First-principles data

Calculations on Cs2Ca2AsSb (P4mm) with r2SCAN yield an elastic constant C44 of 5.85 GPa, a Poisson's ratio (Hill average) of 0.278, a longitudinal speed of sound in a polycrystal of 2.997 km/s, a transverse speed of sound in a polycrystal of 1.662 km/s and an elastic Debye temperature of 160.5 K.

With PET-MAD-S 1.6 (machine-learned potential), we obtain for In4P3As (P3m1) an elastic constant C44 of 23.80 GPa, a Poisson's ratio (Hill average) of 0.302, a Vickers hardness (empirical estimate) of 4.336 GPa, a longitudinal speed of sound in a polycrystal of 4.528 km/s, a transverse speed of sound in a polycrystal of 2.412 km/s and an elastic Debye temperature of 269.5 K.

With SevenNet-l3i5 (machine-learned potential), we obtain for Sc4WRu5 (P4/mmm) an elastic constant C44 of 38.15 GPa, a Poisson's ratio (Hill average) of 0.367, a longitudinal speed of sound in a polycrystal of 4.998 km/s, a transverse speed of sound in a polycrystal of 2.288 km/s and an elastic Debye temperature of 303.1 K.

Calculations on YNi2Zn4 (P42/mnm) with MACE-MPA-0 (machine-learned potential) yield an elastic constant C44 of 40.34 GPa, a Poisson's ratio (Hill average) of 0.349, a longitudinal speed of sound in a polycrystal of 4.290 km/s, a transverse speed of sound in a polycrystal of 2.066 km/s and an elastic Debye temperature of 276.8 K.

With SevenNet-l3i5 (machine-learned potential), we obtain for MnAu2Ag (I-4m2) an elastic constant C44 of 23.48 GPa, a Poisson's ratio (Hill average) of 0.423, a longitudinal speed of sound in a polycrystal of 3.211 km/s, a transverse speed of sound in a polycrystal of 1.173 km/s and an elastic Debye temperature of 153.4 K.

Calculations on Cu3In2 (P-3m1) with SevenNet-0 (machine-learned potential) yield an elastic constant C44 of 18.69 GPa, a Poisson's ratio (Hill average) of 0.425, a longitudinal speed of sound in a polycrystal of 3.526 km/s, a transverse speed of sound in a polycrystal of 1.273 km/s and an elastic Debye temperature of 167.0 K.

Calculations on chalcopyrite CdSiP2 with PBEsol yield an elastic constant C44 of 54.27 GPa, a Poisson's ratio (Hill average) of 0.290, a longitudinal speed of sound in a polycrystal of 5.831 km/s, a transverse speed of sound in a polycrystal of 3.171 km/s and an elastic Debye temperature of 382.3 K. Experiment gives it a Debye temperature of 282 K (chalcopyrite).

With PET-OMat-S+D3(BJ) (machine-learned potential), we obtain for Ca4NiO6 (R-3c) an elastic constant C44 of 68.80 GPa and a Poisson's ratio (Hill average) of 0.258.

With PBEsol, we obtain for InBPSb (P3m1) an elastic constant C44 of 33.58 GPa, a Poisson's ratio (Hill average) of 0.246, a longitudinal speed of sound in a polycrystal of 5.108 km/s, a transverse speed of sound in a polycrystal of 2.964 km/s and an elastic Debye temperature of 352.3 K.

Calculations on Rb2KTa2NbO9 (P3m1) with r2SCAN yield an elastic constant C44 of 28.72 GPa, a highest zone-centre vibration of the computed cell of 871.7 cm⁻¹, an energy of mixing from Rb2KNb3O9 and Rb2KTa3O9 in the P3m1 structure of 2.595 meV/atom, a Poisson's ratio (Hill average) of 0.383, a longitudinal speed of sound in a polycrystal of 5.036 km/s and a transverse speed of sound in a polycrystal of 2.190 km/s.

Calculations on Ba2Pd6GeAs (R-3m) with SevenNet-0 (machine-learned potential) yield an elastic constant C44 of 30.48 GPa, a Poisson's ratio (Hill average) of 0.359, a longitudinal speed of sound in a polycrystal of 3.885 km/s, a transverse speed of sound in a polycrystal of 1.822 km/s and an elastic Debye temperature of 216.3 K.

With SevenNet-0 (machine-learned potential), we obtain for SrPt3Si2 (P63/mmc) an elastic constant C44 of 21.36 GPa, a Poisson's ratio (Hill average) of 0.407, a longitudinal speed of sound in a polycrystal of 3.803 km/s, a transverse speed of sound in a polycrystal of 1.503 km/s and an elastic Debye temperature of 190.3 K.